r2SCAN predicts that Y3NiAl3Ge2 [P-62m] has a density of 5.28 g/cm³, an energy above competing phases of -15 meV/atom, a cohesive energy of 4.76 eV/atom and a states at Fermi level of 0.46 per eV per atom.
HSE06 predicts that TiSn7O16 [Immm] has a birefringence at 193 nm on HSE06's bands of 0.225 and a refractive index at 193 nm on HSE06's bands of 2.08.
r2SCAN predicts that BiSc3(BO3)4 [R3] has a formation energy of -2.95 eV per atom.
G0W0 from r²SCAN gives D0a TiCu3 (start: r²SCAN) a quasiparticle weight Z at the Fermi level by G0W0 from r2SCAN of 0.63, a narrowing of the bands at the Fermi level by G0W0 from r2SCAN of 0.00 % and an occupied bandwidth by G0W0 from r2SCAN of 9.25 eV.